At the a learned potential, in random cells that it relaxed and DFT didn't level, ordered Mg<sub>0.125</sub>Hg<sub>0.875</sub>Te (space group F-43m, cubic) (pair: Hg Mg) shows an ordering energy from a machine-learning potential, with cells relaxed by the potential rather than by DFT of -1 meV atom⁻¹.
At the a learned potential, in random cells that it relaxed and DFT didn't level, Al<sub>6</sub>Pd<sub>3</sub>Fe<sub>2</sub>Li (space group P-3m1, trigonal) (pair: Fe Li) shows an ordering energy from a machine-learning potential, with cells relaxed by the potential rather than by DFT of 0.0 meV atom⁻¹.
According to a learned potential, in random cells that it relaxed and DFT didn't, Sn<sub>2</sub>Ru<sub>4</sub>TaLu (space group P4/mmm, tetragonal) (pair: Lu Ta) has an ordering energy from a machine-learning potential, with cells relaxed by the potential rather than by DFT of 7 meV atom⁻¹.